Computed values

Q: What does rev-vdW-DF2 give for Hf2In2N (R-3m)?
A: The volume is 18.7 Å³ per atom.

Q: What does PET-OMAD-S (machine-learned potential) give for chromium tetraboride (Immm) (biaxially strained by +1.6% in the (001) plane, cell otherwise fixed) (remark: without LO-TO splitting)?
A: The highest phonon wavenumber at q = 0 (without LO–TO splitting) is 910 1/cm.

Q: What does r²SCAN give for pyrite-type MgTe2 (Pa-3)?
A: The bulk modulus B is 42 GPa.

Q: What does r²SCAN give for Al₆TiSc (P4/mmm)?
A: The E_form is -0.46 eV/atom.

Q: What does PET-MAD-S 1.6 (machine-learned potential) give for Zn₃Hg₂S₂Te₃ (R3m) (remark: without LO-TO splitting)?
A: The highest phonon wavenumber at q = 0 (without LO–TO splitting) is 304 1/cm.

Q: What does r²SCAN give for SnAuSc (P6₃mc)?
A: The D(E) averaged from about 0.2 eV below to about 0.2 eV above E_F is 0.225 states/eV per atom.

Task: estimate the r²SCAN result for Fr2BaCl4 (I4/mmm) (remark: doubtful).
Answer: hole eff. mass (directional harmonic avg.) 2.864 m_0

Task: estimate the r²SCAN result for ZrCaH₆ (Fm3̄m).
Answer: hole eff. mass (directional harmonic avg.) 0.935 m_0

Task: estimate the GGA-PBEsol result for KSePS (Cc).
Answer: polycrystalline transverse sound velocity 1.441 km/s and elastic-constant Debye temperature T_D 157.6 K

Q: What does HSE give for Mg₄CsP₂As (P4/mmm)?
A: The calculated E_g is 1.89 eV.

Task: estimate the PET-MAD-S 1.6 (machine-learned potential) result for Ga3AlBAs5 (R3m).
Answer: volume 20.9 Å³ per atom

Q: What does GGA-PBEsol give for Zn₂Cd₂S₃Se (Cmm2)?
A: The volume is 22.7 Å³ per atom.

Task: estimate the GGA-PBEsol result for LaK₂RbBr₆ (R3).
Answer: static dielectric constant κ 5.7

Q: What does r²SCAN give for CuRu₂NbMo₂ (P4mm)?
A: The E_form is 0.10 eV/atom.

Q: What does GGA-PBEsol give for Hf₃As₄ (I4̄3d)?
A: The bulk modulus B is 130 GPa.

Task: estimate the PET-OMat-S (machine-learned potential) result for Ge₃Si₁₁ (R3m) ([11̄00] axis strained uniaxially by +2.4%) (remark: without LO-TO splitting).
Answer: highest phonon wavenumber at q = 0 (without LO–TO splitting) 487 1/cm

Q: What does optB88-vdW give for Li₂HOCl (P4mm)?
A: The volume is 11.5 Å³ per atom.

Q: What does GLLB-SC give for Mg2SeTe (R-3m) (-2.4% biaxial strain in the (0001) plane, other dimensions held)?
A: The calculated E_g is 1.67 eV.

Task: estimate the GGA-PBEsol result for W₂YLaN₆ (Amm2).
Answer: conduction-band effective mass 0.75 m_0

Task: estimate the DFT-LDA result for In2TeS4 (C2/m).
Answer: volume 24.0 Å³ per atom

Task: estimate the GGA-PBEsol result for AlNiRuNb (I4̄m2).
Answer: stiffness matrix element C13 198.4 GPa, stiffness matrix element C33 274.2 GPa, stiffness matrix element C44 92.91 GPa, isotropic Poisson ratio (VRH) 0.361, longitudinal wave velocity of the polycrystalline aggregate 6.031 km/s and polycrystalline transverse sound velocity 2.812 km/s

Task: estimate the r²SCAN result for PtGeSi (F-43m).
Answer: E_form 0.04 eV/atom

Task: estimate the PET-OMat-S (machine-learned potential) result for BSiAsN₄ (R3).
Answer: E_form -0.45 eV/atom

Task: estimate the r²SCAN result for TlCdF₆ (R3̄) (remark: doubtful).
Answer: a-axis length 5.565 Å and unit-cell edge length c 14.95 Å

Q: What does MS-B86bl give for LiAuZr (I4mm) (in the ZrAuCu lattice) (remark: doubtful: the average over energy may be far from the value at the Fermi level itself, and can even change the other way)?
A: The D(E) averaged from about 0.2 eV below to about 0.2 eV above E_F is 0.484 states/eV per atom.

Task: estimate the r²SCAN result for LaYIn2Sc4Te4 (I4mm).
Answer: E_form -0.76 eV/atom

Task: estimate the rSCAN result for Cu₃V (Fm3̄m) (remark: doubtful: it includes the strain energy of another functional's geometry).
Answer: E_form 0.17 eV/atom

Q: What does PET-OMat-S (machine-learned potential) give for Al₂PdNi₃Mg₂ (I4mm)?
A: The volume is 13.7 Å³ per atom.

Task: estimate the WC result for ordered SnS₀.₅Se₀.₅ (I4₁/amd).
Answer: volume 25.0 Å³ per atom

Task: estimate the r²SCAN result for Pd₅Ru (P6̄2m) ([112̄0] axis strained uniaxially by -1.5%).
Answer: lowest optical phonon frequency at Γ (imaginary shown as negative) 87.12 1/cm

Task: estimate the GGA-PBEsol result for BaSrAu2 (P4/mmm).
Answer: resistivity–mean free path product in the basal plane 13.13 10⁻¹⁶ Ω m², ρ_0 × λ (∥ c) 14.02 10⁻¹⁶ Ω m², isotropic Poisson ratio (VRH) 0.316, longitudinal wave velocity of the polycrystalline aggregate 2.686 km/s, polycrystalline transverse sound velocity 1.392 km/s and elastic-constant Debye temperature T_D 152.3 K

Q: What does r²SCAN give for PbFe (P6/mmm) (remark: without LO-TO splitting)?
A: The highest phonon wavenumber at q = 0 (without LO–TO splitting) is 224 1/cm.